Simulation summary

We ran HSE06 on Re on Al's site in luzonite Ga3AlAs4 (space group P-43m) (an ordered alloy) and found that its minimum Re–As interatomic distance in charge state +1 is 2.40 Å, its rhenium displacement from the lattice site in the +1 charge state is 0.01 Å, its minimum Re–As interatomic distance in charge state 0 is 2.40 Å, its rhenium displacement from the lattice site in the 0 charge state is 0.01 Å, its minimum Re–As interatomic distance in charge state -1 is 2.39 Å and its rhenium displacement from the lattice site in the -1 charge state is 0.13 Å.